DFT results

At the TPSS level, FeW (Cmmm) shows a calculated band gap of 0.00 eV. According to HSE06, GdGa2AlO6 (R3) has a largest spin moment on one atom of 6.844 μB. According to r2SCAN, Zr2VN3 (I4/mmm) (keeping the HfZr2N3 lattice) has a magnetic moment of 0.41 μB/atom. At the PBEsol level, Ga5PAs4 (Cm) shows a formation energy of -0.33 eV/atom.